Calculated properties

According to HSE06@PBE, a 2D slab of ordered InS0.5Se0.5 has a theoretical band gap of 2.20 eV.

According to HSE06@PBE, monoclinic Al4P2AsSb(010) surface (space group Cm) (thickness t = 10.1 Å) has a theoretical band gap of 1.32 eV.